Calculated properties

Compound & Symmetry & System & Theory & Remark & Result \\
\hline
gaseous 4-MeOC6H4NH2⁺ & - & doublet, cation of: 4-methoxyaniline & ωB97X-D3(BJ) & - & Hirshfeld charge on the CH3 group 0.24 e; Hirshfeld spin population on the NH2 group 0.25; lowest Hirshfeld spin population on one C atom that bears no H 0.14; highest Hirshfeld spin population on one C atom that bears no H 0.19; lowest Hirshfeld spin population on one CH group 0.03; highest Hirshfeld spin population on one CH group 0.12 \\
Ir_3/ZnO(10$\bar{1}$0) (wurtzite, bare surface) & - & most stable configuration found, no reaction with the surface & r2SCAN+rVV10 & this method missed its lab check; a much lower form may have been missed; rests on an intact structure that is metastable against reacting with the surface; the flat form isn't level & binding energy per atom against isolated adatoms (positive if bound) 1.85 eV; energy to detach one atom as an isolated adatom 2.92 eV; energy per atom relative to the bulk metal 2.97 eV; binding energy per atom against free atoms (positive if bound) 4.61 eV \\
adsorbate-free Ir(111) & - & O atom (in CO; bonded to C; one of 2 alike) of reacted Mo(CO)6 (split into C4MoO4 (on Ir) and 2 × CO (on Ir)), θ = 0.98 nm⁻² & RPBE ΔSCF on r2SCAN+rVV10 geometries & not checked against measurements; other products may be lower & core-level O 1s binding-energy shift (relative to O bonded to C in gaseous hexacarbonylmolybdenum, after adding the adsorbate-free surface's work function) -2.21 eV \\
amorphous SiO2 with 2.1 OSiMe3 and 2.1 OH per nm² & - & recoil ejection of H from the surface, H knocked outward at 0° to the surface normal, no atom higher, 1 H-C bond to the substrate, 1.45 nm² supercell at 0 K & RPBE on r2SCAN geometries & not checked against measurements; a learned potential made the glass & frozen-atom removal energy (to take neutral H far away with every atom frozen) 4.76 eV \\
surface-fluorinated α-Al$_{2}$O$_{3}$(0001), 15.3 F nm⁻² & - & ligand transfer F* + NbCl5 → Cl* + NbFCl4, which hands Cl to a top Al atom (originally bonded to 3 O and 3 F), 1.37 nm² surface cell & RPBE//r2SCAN+rVV10 & r2SCAN+rVV10 missed its lab check on barriers; a surface atom is also pulled from its site; the products lie above the transition state; the saddle covers only part of the step & activation barrier (from the adsorbed state) 1.98 eV; transition-state energy (relative to the separated reactants) 2.33 eV \\
diamond cubic Si & Fd$\bar{3}$m & vanadium interstitial, defect charge +2, electron spin 3/2, local symmetry close to T$_{d}$ & PBEsol on HSE06 geometries & - & net spin on all the Si atoms 1.32 electrons; net spin on all the V atoms 1.68 electrons \\
Ge-alloyed polar Pca2₁ Hf$_{0.5}$Zr$_{0.5}$O$_{2}$ with Ge on 6.25% of cation sites & - & (001) film with ε$_{xx}$ = ε$_{yy}$ = 0% in the film plane, one Hf$_{15}$Zr$_{15}$Ge$_{2}$O$_{64}$ SQS supercell, homogeneous reversal, former spacer layers carrying the polarization afterwards and former polar layers acting as spacers & r2SCAN+rVV10 & not checked against measurements & switching barrier 31.8 meV per formula unit; energy of the reversed state relative to the start, with the dopants left in place 0.0 meV per formula unit; spontaneous polarization (half the charge switched along c) 44.2 μC/cm² \\
monoclinic HfO$_{2}$ & - & N interstitial next to Ti at the Hf position (N$_{i}$–Ti$_{Hf}$), q = -1, 3-coordinate O site, point group C1 & DFT (r2SCAN) & the structure may be metastable in r2SCAN & bond length N-O (at the defect) 1.458 Å; net spin moment 0 μB \\